Computed values

- reaction of W(CO)₆ gas with 6 HCOOH gas to form solid tungsten, 6 CO₂(g), 6 CO(g) and 6 H₂(g): ωB97M(2) with measured sublimation enthalpies (remark: the same calculation in ωB97M-V missed its lab check) Δ_rH(298 K) 2.53 eV
- reaction Pt(acac)2(g) + 6 HCOOH(g) → Pt(s) + 16 CO(g) + 13 H2(g), acac: acetylacetonate: ωB97M(2) with measured sublimation enthalpies (remark: the same calculation in ωB97M-V missed its lab check) Δ_rH(298 K) 11.92 eV
- the reaction 5 MoF5(g) + 34/3 SiH3CH3(g) → Mo5Si3(s) + 25/3 SiF3CH3(g) + 31/2 H2(g) + 3 CH4(g): ωB97M(2) with measured sublimation enthalpies and rev-vdW-DF2's formation energy of the solid (remark: the same calculation in ωB97M-V missed its lab check) Δ_rH(298 K) -41.74 eV
- reaction Ni(Me-amd)2(g) + 7 CH3CH2OH(g) → Ni(s) + 7 CH2CHOH(g) + 2 N2(g) + 8 CH4(g), Me-amd: N,N'-dimethylacetamidinate: ωB97M-V with measured sublimation enthalpies (remark: this method missed its lab check) Δ_rH(298 K) 0.40 eV
- reaction TiF4(g) + 37/12 SiH3CH3(g) → TiSi2(s) + 1/3 SiF3CH3(g) + 3/4 SiF4(g) + 13/4 H2(g) + 11/4 CH4(g): ωB97M-V with measured sublimation enthalpies and rev-vdW-DF2's formation energy of the solid (remark: this method missed its lab check) Δ_rH(298 K) -3.08 eV
- reaction Ru(chd)(CO)3(g) + 1/3 O3(g) → Ru(s) + C6H6(g) + 3 CO(g) + H2O(g), chd: 1,3-cyclohexadiene: ωB97M-V with measured sublimation enthalpies (remark: this method missed its lab check) Δ_rH(298 K) -2.08 eV
- MoSi₂(s) formation via MoF₅(g) + 13/4 SiH₂I₂(g) → MoSi₂(s) + 5/4 SiF₄(g) + 13/2 HI(g): ωB97M-V with measured sublimation enthalpies and rev-vdW-DF2's formation energy of the solid (remark: this method missed its lab check) Δ_rH(298 K) -4.94 eV
- the reaction Cu(hfac)(vtms)(g) + 1/2 SiH4(g) → Cu(s) + 1/2 SiH3OC(CF3)(CHC(CF3)(O))(g) + 1/2 Hhfac(g) + vtms(g), Hhfac: hexafluoroacetylacetone (enol), hfac: hexafluoroacetylacetonate, vtms: vinyltrimethylsilane, SiC5H12: CCSD(T) with measured sublimation enthalpies Δ_rH(298 K) 0.22 eV
- reaction 1/2 [ScCl3]2(g) + 5/6 Si3H8(g) → ScSi(s) + 3/2 SiCl2(g) + 10/3 H2(g): ωB97M-V with measured sublimation enthalpies and rev-vdW-DF2's formation energy of the solid (remark: this method missed its lab check) Δ_rH(298 K) 2.72 eV
- Rh(CH₂CHCH₂)(CO)₂(g) + 8 H₂O(g) → Rh(s) + 5 CO₂(g) + (21/2) H₂(g): CCSD(T) with measured sublimation enthalpies Δ_rH(298 K) 2.02 eV
- reaction 7 AlH3(N(CH3)3)(g) + 3 [CuCl]3(g) → Cu9Al4(s) + 3 AlCl3(g) + 7 N(CH3)3(g) + 21/2 H2(g): ωB97M(2) with measured sublimation enthalpies and rev-vdW-DF2's formation energy of the solid (remark: the same calculation in ωB97M-V missed its lab check) Δ_rH(298 K) -9.85 eV
- the reaction MoCp2Cl2(g) + 5/4 (CH3)2NNH2(g) → Mo(s) + 7/4 CpH(g) + 5/4 CH3NCH2(g) + 5/4 HCN(g) + 2 HCl(g): CCSD(T) with measured sublimation enthalpies Δ_rH(298 K) 2.11 eV
- reaction Ir(EtCp)(chd)(g) + 1/12 CH3OH(g) → Ir(s) + 13/6 chd(g) + 1/12 CO(g), chd: 1,3-cyclohexadiene: ωB97M-V with measured sublimation enthalpies (remark: this method missed its lab check) Δ_rH(298 K) 0.43 eV
- reaction 2 RuCl4(g) + 11 AlH(CH3)2(g) → Ru2Al3(s) + 8 AlH(CH3)Cl(g) + 3/2 H2(g) + 14 CH3(g): CCSD(T) with measured sublimation enthalpies and rev-vdW-DF2's formation energy of the solid Δ_rH(298 K) 3.74 eV
- reaction Co(acac)2(g) → Co(s) + 3 C2H4(g) + 4 CO(g) + H2(g), acac: acetylacetonate: ωB97M-V with measured sublimation enthalpies (remark: this method missed its lab check) Δ_rH(298 K) 5.04 eV
- reaction 1/2 [Cu(iPr-amd)]2(g) + 2 Al(CH3)3(g) → CuAl(s) + Al(iPr-amd)(CH3)2(g) + 1/2 CH2CCH2(g) + 5/2 CH4(g), iPr-amd: N,N'-diisopropylacetamidinate: ωB97M-V with measured sublimation enthalpies and rev-vdW-DF2's formation energy of the solid (remark: this method missed its lab check) Δ_rH(298 K) -2.54 eV